Calculated properties

| Formula | Space group | Theory | Elastic Debye temperature [K] |
|---|---|---|---|
| MgZn₃Se₂Te₂ | P3m1, #156 | GGA-PBEsol | 219.9 |